First-principles data

## K2Ge(IO3)6 (R-3)
r²SCAN with HSE06 band edges results
p-type pinning level above the valence band edge: 1.29 eV
n-type doping limit below the CBM: 1.48 eV